Simulation summary

| Compound | Space group | System | Theory | Superconducting temperature with 0.05 holes per atom [K] | Superconducting temperature by anisotropic theory with 0.05 holes per atom [K] | Electron-phonon coupling λ with 0.05 holes per atom | Logarithmic mean energy of the phonons that couple with 0.05 holes per atom [meV] |
|---|---|---|---|---|---|---|---|
| Rb₂SnP₂ | Ibam, no. 72 | carriers: holes, per-atom: 0.05 | GGA-PBEsol | 0.0 | 0.0 | 0.13 | 11.1 |
| LiAlTe₂ | I-42d, no. 122 | carriers: holes, per-atom: 0.05 | GGA-PBEsol | 0.8 | 0.9 | 0.49 | 8.8 |